Computed values

Crystal	Symmetry	Theory	Remark	Result
NpNiB4	Cmmm	DFT-r2SCAN	the magnetic order is undecided	largest atomic moment 2.92 μB; magnetisation 0.00 T; size of the spin polarisation at Fermi level 0.0 %; lead of parallel spins over the best other order -1 meV per magnetic atom
Cu2ZnTcO6	P-1	r²SCAN+rVV10	the magnetic order is undecided	largest atomic moment 0.68 μB; magnetisation 0.00 T; size of the spin polarisation at Fermi level 92 %; lead of parallel spins over the best other order -3 meV per magnetic atom
K4Mn3F12	I4/mmm	r²SCAN+U	-	largest atomic moment 3.88 μB; magnetisation 0.00 T; lead of parallel spins over the best other order -14 meV per magnetic atom
LiY2AlSi2	P-62m	DFT-r2SCAN	-	largest atomic moment 0.10 μB; magnetisation 0.07 T; size of the spin polarisation at Fermi level 15 %; lead of parallel spins over the best other order 12 meV per magnetic atom